First-principles data

| Formula | Symmetry | Case | Functional | ΔE_f [eV per atom] |
|---|---|---|---|---|
| Cs2MgSnSe4 | I-42m | - | HSE | -1.10 |
| Ti3RuCoCu | No. 139 | ordered I4/mmm structure with 80% unlike-atom pairs | GGA-PBEsol | -0.39 |